Computed values

CrN [P-6m2], -2.4% biaxial strain in the (11-20) plane by TPSS -> density of states N(E) averaged over approximately EF ± 0.2 eV 0.723 states/eV per atom, average Fermi velocity 3.342 10⁵ m/s
CuNiRh [Fmm2] by PBE -> density of states N(E) averaged over approximately EF ± 0.2 eV 1.352 states/eV per atom, average Fermi velocity 2.734 10⁵ m/s, DOS spin polarization near EF -39.59 %, highest spin moment of any atom 0.647 μB
HfMoN2 [P-6m2] by PBEsol -> density of states N(E) averaged over approximately EF ± 0.2 eV 0.615 states/eV per atom, average Fermi velocity 2.834 10⁵ m/s
AlCo [C2/m], ISPIN = 1 by LDA (VWN) -> density of states N(E) averaged over approximately EF ± 0.2 eV 0.820 states/eV per atom